Formula  Case  Functional  Remark  Result
V_O + S near the interface of a-HfO2 on a-InGaZnO4  depth in a-HfO2 = 5.7 Å, relative to interface 1  HISS  one site in one model; one charge is only metastable; the defect moves or rebonds away from this site; includes a wider rearrangement of the stack; its depth differs with its charge; the same calculation in HSE06 missed its lab check  +2/+1 CTL referenced to the VBM of amorphous InGaZnO4 4.25 eV
In-Ga-Zn oxide (amorphous, 1:4:1 metal atomic ratio)  O atom (bonded to 2 Ga and 1 Zn; 3.31 Å from the defect) at an O vacancy holding two H (charge +2; as one H on metal and a hydroxyl; the missing O was bonded to 3 Ga; nearest metals Ga at 1.5 Å, Zn at 2.9 Å, Ga at 3.0 Å, Ga at 3.0 Å and Ga at 3.0 Å)  r2SCAN  not checked against measurements; a learned potential made the glass; includes a lasting rearrangement of the glass; without the cell's charged background, about 0.2 eV higher per unit of positive charge; with the core hole its sign may differ  initial-state O 1s core-level shift (CLS) from the mean O binding energy in the defect-free film -0.06 eV; initial-state chemical shift of the O 1s XPS binding energy from the same atom's defect-free value 0.11 eV
β-Ga2O3  Fe_{Ga}-Li_{Ga} complex, charge -1, spin 2, on the Ga site with 4 O at a mean 1.84 Å and the Ga site with 6 O at a mean 2.00 Å, about C1 symmetry, nucleus: O with 3 Ga at 1.86 to 2.07 Å and 1 Fe at 2.12 Å, 2.12 Å from the atom with the most spin  HSE06  -  Fermi contact hyperfine coupling a_iso of ¹⁷O -9.83 MHz; anisotropic part b of the ¹⁷O hyperfine interaction (A∥ = a_iso + 2b) -2.62 MHz; ¹⁷O quadrupolar coupling constant CQ -2.31 MHz; EFG asymmetry parameter η 0.16; Voronoi spin population of the atom 0.049 electrons; s-orbital spin population in the atom's PAW sphere 0.005 electrons
In-Ga-Zn oxide (amorphous, 2:1:3 metal atomic ratio)  O atom (of a hydroxyl; neighbours Zn at 1.97 Å (which has 4 O), In at 2.14 Å (6 O); H at 1.004 Å; 1.0 Å from the defect) at interstitial H (charge -1; as a hydroxyl; nearest metals Zn at 2.3 Å, In at 2.5 Å, Zn at 2.6 Å, In at 2.8 Å and In at 2.8 Å)  HSE06 on r2SCAN geometries  such values missed their lab check; a learned potential made the glass; it may ionize in a larger cell; metals trap two of the electrons, and in HSE06 such forms are almost never as stable as charge +1  electric quadrupole coupling constant C_Q of the O-17 nucleus 5.43 MHz; EFG asymmetry parameter η 0.12
the reaction Ir(acac)(CO)2* → Ir(CH3C(O)CC(CH3)O)(CO)2* + H* on Ir(211) precovered with 7.7 O per nm²  1.82 nm² cell, acac: acetylacetonate  harmonic transition-state theory on optB88-vdW//rev-vdW-DF2  the same calculation in rev-vdW-DF2 missed its lab check on clean surfaces' barriers; an adsorbed state may be short-lived; it may split as it lands; may be too fast, as any rise to the separated fragments isn't counted  log10(k1/s⁻¹), forward step, T = 200 °C 1.9; log10(k1/s⁻¹), forward step, T = 300 °C 4.0; log10(k1/s⁻¹), forward step, T = 400 °C 5.4
adsorbed CH2CHCCH on Al-terminated NiAl(100)  -  rev-vdW-DF2  this method missed its lab check on binding energies  harmonic free energy of adsorption at 10 Pa and 200 °C -2.37 eV; harmonic free energy of adsorption at 10 Pa and 300 °C -2.06 eV; harmonic free energy of adsorption at 10 Pa and 400 °C -1.76 eV
amorphous In-Zn oxide (In:Zn = 1:3)  Zn atom (bonded to 4 O; 3.27 Å from the defect) at an O vacancy with one H 4.1 Å away (charge -1; as H on metal; the missing O was bonded to 1 In and 3 Zn; the metals nearest to the vacant site are In at 1.4 Å, Zn at 1.8 Å, Zn at 2.1 Å, Zn at 2.7 Å and Zn at 3.3 Å)  LAK on r2SCAN geometries  such values missed their lab check; a learned potential made the glass; it may ionize in a larger cell; metals trap two of the electrons, and in HSE06 such forms are almost never as stable as charge +1  C_Q(⁶⁷Zn) 20.0 MHz
Y- and W-codoped o-ZrO2 (Pca2₁), Y at 6.25% and W at 3.12% of the cation sublattice  σ = 0, Zr29Y2WO64 SQS (one configuration), monodomain, direction 1 = longest axis, direction 3 = +P defined from the fluorite structure  HSE06  not checked against measurements  d33 -1.9 pm/V; d31 -6.7 pm/V; d32 -2.6 pm/V; d15 -5.1 pm/V; d24 7.0 pm/V; effective thin-film piezoelectric constant d33,f, clamped in plane, along c -4.23 pm/V
indium gallium oxide (amorphous, 3 In per 1 Ga)  In atom (bonded to 6 O; 3.63 Å from the defect) at interstitial H (charge -1; as H on metal; nearest metals In at 1.7 Å, In at 2.1 Å, In at 2.9 Å, Ga at 3.0 Å and In at 3.6 Å)  r2SCAN  such values missed their lab check, which had only other elements; a learned potential made the glass; usually not the lowest form at this charge; includes a lasting rearrangement of the glass  C_Q (e²qQ/h) of ¹¹⁵In 159 MHz; EFG asymmetry parameter η 0.60
wurtzite ZnO  S_{O}-S_{O} complex, charge +1, spin 1/2, about Cs symmetry, nucleus: Zn with 3 O at 1.94 to 1.95 Å and 1 S at 2.29 Å, 2.29 Å from the atom with the most spin, mean of 2 alike  DD-PBE0 on HSE06 geometries  this charge is never the stable one; the isotropic part lacks core polarization  ⁶⁷Zn isotropic hyperfine interaction A_iso -5.81 MHz; ⁶⁷Zn dipolar hyperfine coupling T (A∥ = a_iso + 2T) -0.53 MHz
interstitial O near the SiO2/Al0.25Ga0.75N interfaces on both polar faces  0.4 Å into the amorphous SiO2 from interface 2, the N face, (000-1), of Al0.25Ga0.75N against SiO2, bonded to 1 N + 1 Si at charge +1, bonded to 1 Al + 1 Ga + 1 Si at charge -2  HSE06  one site in one model; includes a wider rearrangement of the stack; this method missed its lab check  defect transition level (+1/0) above EV of Al0.25Ga0.75N 0.79 eV; conduction band minimum of Al0.25Ga0.75N minus the (+1/0) charge transition level 2.93 eV; +1/0 CTL referenced to the VBM of amorphous SiO2 1.65 eV; thermodynamic transition level (+1/0), energy below the conduction band minimum of amorphous SiO2 5.82 eV
CoCl2(10-14) slab with one more CoCl2 unit  added Co atom (originally bonded to 4 Cl) carrying 1 H (the surface has 1 Cl fewer), 1.49 nm² surface cell  r2SCAN+rVV10  -  net Bader charge on the Co atom 0.98 e; outward shift of the Co atom -0.09 angstrom; shortest Co–surface bond length 2.21 angstrom; residual coordination number of the Co atom to the surface 3
clean Si(100)-p(2×2) with buckled dimers  band of the umbrella of CH3 bonded to N (mixed with the antisymmetric deformation of CH3 bonded to N; 6 modes per cell) at the reacting site after the step HfCp(NMe2)3 → Hf(C5H5)(NMe2)2* + NMe2*, cell area 1.2 nm²  r2SCAN+rVV10  the product may have lower forms  ν̃_harm of the band's lowest-wavenumber component 1404 cm-1; highest harmonic frequency in the band 1442 cm-1
bcc Mo Σ9 (114)[1-10] symmetric tilt grain boundary, C diffusion  -  RPBE  the same calculation in r2SCAN missed its lab check  ΔE_sub of C relative to the most stable C state there 2.26 eV; relative stability of the C interstitial (energy above the lowest-energy C state there) 0.00 eV
zincblende ZnS  Ge_{Zn} defect, total magnetic moment 0 μB for q = +2 and 1 μB for q = +1  HSE06  such values missed their lab check  E_rel (q = +2, from the q = +1 geometry) 0.81 eV; Huang–Rhys factor on the q = +2 potential energy surface, starting from the q = +1 structure 22; 1D effective phonon energy ħΩ, charge +2, +2/+1 CCD 36 meV; E_rel (q = +1, from the q = +2 geometry) 0.82 eV; Huang–Rhys factor on the q = +1 potential energy surface, starting from the q = +2 structure 25; 1D effective phonon energy ħΩ, charge +1, +2/+1 CCD 32 meV
abstraction reaction Sn(CH3)4 + CH3 → Sn(CH2)(CH3)3 + CH4 in the gas phase  -  PW6B95-D3(BJ)//ωB97X-D3(BJ)  -  molar reaction enthalpy ΔrH at T = 298 K -11.9 kJ/mol